Calculated properties

TiSiP2I2 (space group Pm, No. 6)
functional: DFT-LDA
computed energy gap: 0.00 eV

MoNbTa2P4 (space group Pmm2, No. 25)
functional: PET-OMAD-S (machine-learned potential)
lowest ω_opt(Γ) (< 0 if imaginary): 110.8 cm⁻¹